Simulation summary

Calculations on CoGaAl₂O₆ (R3) (without spin polarization) with r2SCAN+U yield a calculated Eg^dir of 3.35 eV.
With r2SCAN, we obtain for NaEuO₂ (R-3m) (remark: the magnetic order is undecided) a net magnetization of 1.5 μB per atom.
With r2SCAN, we obtain for CaY3Se3 (Pm-3m) an average volume per atom of 27 Å³/atom.
With r2SCAN+U, we obtain for MgMnSiO₄ olivine (element: Mg) a mean binding energy of the Mg of 6.34 eV per atom, a mean voltage for removing all the Mg of 3.17 V, a swelling with the Mg, against the emptied crystal of 24.9 %, an energy above rivals with all the Mg removed of 209 meV per atom and a mean voltage of taking out all its Mg of 3.17 V.